At the r2SCAN on r2SCAN+rVV10 geometries level, a surface Hf atom (bonded to 5 O, and to Br of the adsorbate; 1.7 Å below the adsorbate-free surface's top heavy atom) beside reacted HBr (split into Br (on Hf) and H (on O)) on bare a-HfO₂ (coverage 0.84 per nm²) (remark: one small patch, and a learned potential made the glass; other products may be lower) shows a Bader effective charge of hafnium in the ground state of 2.58 e and a Bader atomic charge q(Hf) in the core-hole final state, hole charge counted of 2.65 e. At the r2SCAN on r2SCAN+rVV10 geometries level, a Hf atom (in C10H10ClHf; bonded to Cl and 10 C, and to O of the surface) of reacted HfCp2Cl2 (split into C10H10ClHf (on O) and Cl (on Zr)) on surface-hydroxylated m-ZrO₂(1̄11) (4.5 OH_br/nm²) (coverage 0.75 per nm²) (remark: other products may be lower) shows a Bader effective charge of hafnium in the ground state of 2.26 e, a Bader atomic charge q(Hf) in the core-hole final state, hole charge counted of 2.18 e and a screening electrons gained by the adsorbate with the core hole (Bader count, which overstates charge transfer) of 0.21. According to r2SCAN, Hf diffusion by exchange with a vacancy in tungsten (space group Pm3̄n, cubic) (on W's site, paired with a vacancy of W) has a Bader charge on Hf in the most stable configuration of 1.49 e, a μ(Hf) in the lowest-energy state of 0 μ_B, a defect relaxation volume in the ground state of -2.7 Å³ and a shortest Hf–W interatomic distance in the most stable configuration of 2.77 Å. At the r2SCAN level, Hf diffusion by exchange with a vacancy in titanium diboride (space group P6/mmm, hexagonal) (on Ti's site, paired with a vacancy of Ti) shows a Bader charge on Hf in the most stable configuration of 1.73 e, a μ(Hf) in the lowest-energy state of 0 μ_B, a defect relaxation volume in the ground state of 2.6 Å³, a shortest Hf–B interatomic distance in the most stable configuration of 2.41 Å and a shortest Hf–Ti interatomic distance in the most stable configuration of 3.03 Å. According to r2SCAN, Si-site Hf in zirconium disilicide (space group Cmcm, orthorhombic) (the lowest of the inequivalent sites) has a partial charge on hafnium from Bader analysis of 0.90 e, a Hf magnetic moment of 0 μ_B, a trace of the relaxation volume tensor of 11.9 Å³, a shortest Hf-Si interatomic distance of 2.76 Å and a shortest Hf-Zr interatomic distance of 2.82 Å. At the r2SCAN level, Ni-site Hf in nickel monosilicide (space group Pnma, orthorhombic) shows a partial charge on hafnium from Bader analysis of 1.39 e, a Hf magnetic moment of 0 μ_B, a trace of the relaxation volume tensor of 15.1 Å³, a shortest Hf-Si interatomic distance of 2.51 Å and a shortest Hf-Ni interatomic distance of 2.60 Å. At the r2SCAN level, a Hf atom (bonded to 5 O at 1.99 to 2.25 Å, 1 F at 2.11 Å and 1 Pt at 3.20 Å; bonded to the added F; 3.0 Å into the monoclinic HfO2(010) from the electrode's outer plane) at F on O's site (2.4 Å into the monoclinic HfO2(010) from the electrode's outer plane) in a stack of monoclinic HfO₂(010) with platinum(111) top and bottom electrodes (remark: one small model of the interface) shows a Bader atomic charge QB(Hf) in the electronic ground state of 2.67 e and an electron gain on the core-hole atom in bands within about 1 eV of the Fermi level of 0.18. At the r2SCAN level, the F–vacancy complex (F_O–Va_Hf) in hafnium orthosilicate (space group I4₁/amd, tetragonal) (charge -1, atom: Hf with 7 O at 1.97 to 2.28 Å and 1 F at 2.43 Å, 2.4 Å from the defect) shows a ground-state partial charge on hafnium from Bader analysis of 2.73 e and a Bader charge difference Δq of Hf (defective minus pristine crystal) of -0.01 e. At the r2SCAN level, a Hf atom (bonded to 5 O at 2.00 to 2.35 Å and 1 F at 2.04 Å; bonded to the added F; 3.7 Å into the amorphous HfO2 from the electrode's outer plane) at F on O's site (2.1 Å into the amorphous HfO2 from the electrode's outer plane) in a stack of amorphous HfO2 and amorphous SiO2 between TiN(001) electrodes with 1.7 more O per nm² (remark: one small model of the interface; the stack has a lower, rebuilt form) shows a Bader atomic charge QB(Hf) in the electronic ground state of 2.71 e. At the r2SCAN level, Zr-site Hf in zirconium monocarbide (space group Fm3̄m, cubic) shows a partial charge on hafnium from Bader analysis of 2.05 e, a Hf magnetic moment of 0 μ_B, a trace of the relaxation volume tensor of -1.2 Å³ and a shortest Hf-C interatomic distance of 2.34 Å. At the r2SCAN level, Hf_W in a-Ni₅₅W₄₅ (mean over sites) (remark: a learned potential made the glass) shows an atoms-in-molecules (AIM) charge on Hf of 1.49 e, a Bader volume of Hf of 12.9 Å³, an atomic magnetic moment of Hf of 0 μ_B and a shortest Hf–X distance (X = any atom) of 2.53 Å. According to r2SCAN, Hf_Ti in a-TiSi (mean over sites) (remark: a learned potential made the glass) has an atoms-in-molecules (AIM) charge on Hf of 1.22 e, a Bader volume of Hf of 14.8 Å³, an atomic magnetic moment of Hf of 0 μ_B and a shortest Hf–X distance (X = any atom) of 2.65 Å.